{"formula": "PbSi3", "sg": "Fmm2, orthorhombic", "xc": "r2SCAN", "remark": "doubtful: it includes the strain energy of another functional's geometry", "formation energy from the elements [eV per atom]": 0.34}
{"formula": "WPH", "sg": "P-6m2, hexagonal", "xc": "rev-vdW-DF2", "theoretical Eg [eV]": 0.00}
{"formula": "ZrMo3Te8", "sg": "Pm, monoclinic", "xc": "rVV10", "cell volume per atom [Å³/atom]": 27.2}
{"formula": "Ta2Si2CGe3", "sg": "Cmm2, orthorhombic", "case": "at 4 GPa", "xc": "LDA", "cell volume per atom [Å³/atom]": 14.9}
{"formula": "WMoGeSi3", "sg": "Pm, monoclinic", "xc": "PET-MAD-S 1.6 (machine-learned potential)", "isotropic shear modulus μ (Hill approximation) [GPa]": 168.8, "VRH Young's modulus [GPa]": 389.8}
{"formula": "InGaTe2", "sg": "I222, orthorhombic", "case": "-4.5% biaxial strain in the (001) plane, other dimensions held", "xc": "PBE", "lowest zone-center optical phonon frequency (negative if imaginary) [1/cm]": -42.61}
{"formula": "SiGe", "sg": "P2_1, monoclinic", "xc": "HSEsol", "theoretical Eg [eV]": 1.28, "experiment": "Si0.5Ge0.5 (alloy, amorphous): optical gap 1.45 eV (film, hydrogenated a-Si,Ge:H, about 50 at.% Ge, glow discharge, Tauc plot)"}
{"formula": "Sr2SnTiO6", "sg": "P4/mmm, tetragonal", "xc": "PBEsol", "formation energy from the elements [eV per atom]": -2.75}